Computed values

HSE06 ΔSCF on r2SCAN geometries gives Bi on Ge's site next to Si on Ge's site in diamond-cubic Ge (Fd-3m) (at the measured lattice, charge +1, atom: Ge with 3 Ge at 2.44 Å and 1 Bi at 2.69 Å, 2.7 Å from the defect) (remark: such values missed their lab check; one k-point can split like atoms by about 0.3 eV) a ΔE_B(Ge 2p) relative to the perfect crystal of 0.38 eV. PBEsol ΔSCF on r2SCAN geometries predicts that Ge on Zn's site in zinc-blende ZnSe (F-43m) (charge +2, atom: Ge with 4 Se at 2.41 Å, part of the defect) (remark: such values missed their lab check; less sure, as charge may have moved towards the hole) has a ΔE_B(Ge 2p) relative to Ge_Zn (q = 0) of 1.94 eV. HSE06 ΔSCF gives a Ge atom (bonded to 1 Si at 2.50 Å and 2 Ge at 2.54 to 2.56 Å; 0.0 Å from the defect's centre; 0.1 Å into the Si0.25Ge0.75 from the interface) at a Ge dangling bond (backed by two Ge and one Si) (charge -1; 0.1 Å into the Si0.25Ge0.75 from the interface) in a stack of SiO2 on relaxed Si0.25Ge0.75(001) (remark: atoms' shifts narrowly missed their lab check; one small model of the interface; the alloy is an ordered stand-in) a XPS binding-energy shift of Ge 2p from the same atom's defect-free value of -1.38 eV.